Mo(110)/w-Al0.67Sc0.33N(0001)/Mo(110) capacitor in short circuit, 8 cation planes thick, ordered alloy with zigzag chains of the rarer cation, bcc Mo strained to fit the film, abrupt single-domain model, with Hf in place of all the outermost cations at its top interface | r2SCAN+rVV10 (remark: not checked against measurements; such voltages were far off in lab checks, mostly with the wrong sign) | built-in voltage (top electron barrier minus bottom, at zero displacement field): -0.16 V
shorted Hf0.5Zr0.5O2 FeCAP (Pca21 phase, (001) orientation) with RuAl(110) on both sides, 8 cation planes thick, ordered alloy, CsCl-type RuAl strained to fit the film, abrupt single-domain model, polarization counted from cubic fluorite, with 1/2 O removed for each outermost cation at its top interface | LDA on r2SCAN+rVV10 geometries (remark: not checked against measurements; such voltages were far off in lab checks, mostly with the wrong sign) | built-in voltage (top electron barrier minus bottom, at zero displacement field): -0.19 V
a shorted capacitor of polar (Pca21) Hf0.5Zr0.5O2 (001) between Mo(110) electrodes, 8 cation planes thick, ordered alloy, bcc Mo strained to fit the film, abrupt single-domain model, polarization counted from cubic fluorite, with Nb in place of all the outermost cations and 1/2 O added for each outermost cation at its top interface | RPBE on r2SCAN+rVV10 geometries (remark: not checked against measurements; such voltages were far off in lab checks, mostly with the wrong sign) | built-in voltage (top electron barrier minus bottom, at zero displacement field): 0.38 V
shorted FeCAP made of (001)-oriented Pca21 Hf0.5Zr0.5O2 and W(110) electrodes, 8 cation planes thick, ordered alloy, bcc W strained to fit the film, abrupt single-domain model, polarization counted from cubic fluorite, with Nb in place of all the outermost cations and 1/2 O added for each outermost cation at its top interface | TASK on r2SCAN+rVV10 geometries (remark: not checked against measurements; such voltages were far off in lab checks, mostly with the wrong sign) | built-in voltage (top electron barrier minus bottom, at zero displacement field): -0.09 V
a shorted capacitor of wurtzite Al0.67Sc0.33N (0001) on Pt(111) and under Au(111), 8 cation planes thick, ordered alloy with zigzag chains of the rarer cation, fcc Pt and fcc Au strained to fit the film, abrupt single-domain model | LDA on r2SCAN+rVV10 geometries (remark: not checked against measurements; such voltages were far off in lab checks, mostly with the wrong sign) | built-in voltage (top electron barrier minus bottom, at zero displacement field): -0.06 V
zero-bias junction of w-Al0.67Sc0.33N(0001) with Ti-terminated TiN(111) on both sides, 8 cation planes thick, ordered alloy with zigzag chains of the rarer cation, rock-salt TiN strained to fit the film, abrupt single-domain model, with Al in place of all the outermost cations at its top interface | r2SCAN+rVV10 (remark: not checked against measurements; the electrode is strained by up to 5.6%; such voltages were far off in lab checks, mostly with the wrong sign) | built-in voltage (top electron barrier minus bottom, at zero displacement field): 0.02 V
shorted FeCAP made of (001)-oriented Pca21 ZrO2 and W(110) electrodes, 8 cation planes thick, bcc W strained to fit the film, abrupt single-domain model, polarization counted from cubic fluorite, with 1/2 H added for each outermost cation at its top interface | LDA on r2SCAN+rVV10 geometries (remark: not checked against measurements; such voltages were far off in lab checks, mostly with the wrong sign) | built-in voltage (top electron barrier minus bottom, at zero displacement field): -0.09 V
shorted capacitor of polar (Pca21) Hf0.5Zr0.5O2 (001) on Ti-ended TiN(111) and under Pd(111), 8 cation planes thick, ordered alloy, rock-salt TiN and fcc Pd strained to fit the film, abrupt single-domain model, polarization counted from cubic fluorite | LDA on r2SCAN+rVV10 geometries (remark: not checked against measurements; the top electrode is strained by up to 5.4%; such voltages were far off in lab checks, mostly with the wrong sign) | built-in voltage (top electron barrier minus bottom, at zero displacement field): 1.66 V
a shorted capacitor of polar (Pca21) Hf0.5Zr0.5O2 (001) between Ti-ended TiN(111) electrodes, 8 cation planes thick, ordered alloy, rock-salt TiN strained to fit the film, abrupt single-domain model, polarization counted from cubic fluorite, with Ru in place of the metal of the electrode's first plane at its top interface | r2SCAN+rVV10 (remark: not checked against measurements; such voltages were far off in lab checks, mostly with the wrong sign) | built-in voltage (top electron barrier minus bottom, at zero displacement field): 1.18 V
shorted FeCAP made of (111)-oriented Pca21 Hf0.5Zr0.5O2 and Ru(0001) electrodes, 6 cation planes thick, ordered alloy, hcp Ru strained to fit the film, abrupt single-domain model, polarization counted from cubic fluorite, with Hf in place of all the outermost cations at its top interface | r2SCAN+rVV10 (remark: not checked against measurements; such voltages were far off in lab checks, mostly with the wrong sign) | built-in voltage (top electron barrier minus bottom, at zero displacement field): -0.08 V
short-circuited Ir(111)/Hf0.5Zr0.5O2(111)/Ir(111) capacitor with the film in the ferroelectric Pca2_1 phase, 6 cation planes thick, ordered alloy, fcc Ir strained to fit the film, abrupt single-domain model, polarization counted from cubic fluorite, with 1/2 O removed for each outermost cation at its top interface | RPBE on r2SCAN+rVV10 geometries (remark: not checked against measurements; such voltages were far off in lab checks, mostly with the wrong sign) | built-in voltage (top electron barrier minus bottom, at zero displacement field): -0.16 V
a shorted capacitor of polar (Pca21) HfO2 (001) between W(110) electrodes, 8 cation planes thick, bcc W strained to fit the film, abrupt single-domain model, polarization counted from cubic fluorite, with 1/2 N added for each outermost cation at its top interface | RPBE on r2SCAN+rVV10 geometries (remark: not checked against measurements; such voltages were far off in lab checks, mostly with the wrong sign) | built-in voltage (top electron barrier minus bottom, at zero displacement field): -0.09 V